cubic PtAl (P2_13, no. 198), free-standing 1.46 nm thick (100) film, 12 atomic layers, both faces Al/Pt-terminated and cut 0.92 Å above the next Al/Pt layer by RPBE on rescaled r²SCAN geometries → electronic density of states at the Fermi energy, N(EF) 0.199 states/(eV atom)
cubic osmium monosilicide (Pm-3m, no. 221), randomly placed Si vacancies, 6.1 per 100 lattice sites, or 12% of the Si sites by LDA on PBEsol geometries → electronic density of states at the Fermi energy, N(EF) 0.47 states/(eV atom)
cubic aluminum (Fm-3m, no. 225), free-standing 0.55 nm diameter [100] nanowire, 6 atoms per repeat by RPBE on rescaled r²SCAN geometries (remark: partly reconstructed from the ideal cut) → electronic density of states at the Fermi energy, N(EF) 0.364 states/(eV atom)
cubic ruthenium aluminide (Pm-3m, no. 221), randomly placed Cl atoms on Ru sites, 11.8 per 100 lattice sites, or 24% of the Ru sites by DFT (PBEsol) (remark: the lattice partly rebuilt itself on relaxing) → electronic density of states at the Fermi energy, N(EF) 0.36 states/(eV atom)
hexagonal molybdenum phosphide (P-6m2, no. 187), free-standing 0.76 nm diameter [0001] nanowire, 10 atoms per repeat, as Mo5P5 by RPBE on rescaled r²SCAN geometries (remark: functionals differ widely on its moments) → electronic density of states at the Fermi energy, N(EF) 0.494 states/(eV atom)
orthorhombic nickel monosilicide (Pnma, no. 62), free-standing 0.47 nm diameter [001] nanowire, 8 atoms per repeat, as Ni4Si4 by r2SCAN meta-GGA (remark: magnetic here, unlike the bulk, perhaps spuriously) → electronic density of states at the Fermi energy, N(EF) 0.389 states/(eV atom)
Al3Ir (P63/mmc), randomly placed Al atoms on Ir sites, 6.2 per 100 lattice sites, or 25% of the Ir sites by DFT (PBEsol) (remark: the perfect host distorts too; the lattice partly rebuilt itself on relaxing; a cell changed shape, which a film might not allow) → electronic density of states at the Fermi energy, N(EF) 0.29 states/(eV atom)
hexagonal tantalum mononitride (P-6m2, no. 187), free-standing 0.72 nm thick (0001) film, 5 atomic layers, both faces Ta-terminated by PBEsol + non-self-consistent spin-orbit coupling on rescaled r²SCAN geometries (remark: functionals differ widely on its moments) → electronic density of states at the Fermi energy, N(EF) 0.590 states/(eV atom)
ZrSi2 (Cmcm), randomly placed interstitial O atoms, 2.9 per 100 lattice sites by r²SCAN on PBEsol geometries → electronic density of states at the Fermi energy, N(EF) 0.23 states/(eV atom)
Ir (Fm-3m), free-standing 0.84 nm diameter [100] nanowire, 15 atoms per repeat by r2SCAN meta-GGA (remark: the relaxation wasn't fully converged; magnetic here, unlike the bulk, perhaps spuriously; functionals differ widely on its moments; a lower magnetic state may have been missed) → electronic density of states at the Fermi energy, N(EF) 1.16 states/(eV atom)
cubic IrAl (Pm-3m, no. 221), randomly placed Cl atoms on Ir sites, 2.8 per 100 lattice sites, or 6% of the Ir sites by DFT (PBEsol) (remark: many defects may have changed form on relaxing) → electronic density of states at the Fermi energy, N(EF) 0.17 states/(eV atom)
TiN (Fm-3m), free-standing 0.64 nm thick (100) film, 3 atomic layers, with 5.6 O atoms/nm² adsorbed in an ordered layer on the top face by r2SCAN meta-GGA (remark: partly reconstructed from the ideal cut) → Fermi-level DOS normalized per conductor atom 0.365 states/(eV atom)
orthorhombic titanium disilicide (Cmcm, no. 63), free-standing 0.46 nm thick (110) film, 8 atomic layers, both faces Si-terminated and cut 0.40 Å above the next Si layer by RPBE on rescaled r²SCAN geometries → electronic density of states at the Fermi energy, N(EF) 0.751 states/(eV atom)
trigonal Ni2Al3 (P-3m1, no. 164), randomly placed Ni vacancies, 12.0 per 100 lattice sites, or 30% of the Ni sites by DFT (PBEsol) → electronic density of states at the Fermi energy, N(EF) 0.34 states/(eV atom)
orthorhombic titanium monosilicide (Pnma, no. 62), antisite disorder, long-range order parameter 0.50, where 1 is ordered and 0 random by DFT (PBEsol) (remark: run without spin, though such a defect may be magnetic; the lattice partly rebuilt itself on relaxing; a cell changed shape, which a film might not allow) → electronic density of states at the Fermi energy, N(EF) 0.70 states/(eV atom), energy per atom relative to the perfect crystal 0.366 eV atom⁻¹
non-crystalline IrSi, melt-quenched by LDA on PBEsol geometries (remark: a learned potential made the glass) → Fermi-level density of states 0.29 states/(eV atom), energy above the Pnma crystal 0.259 eV/atom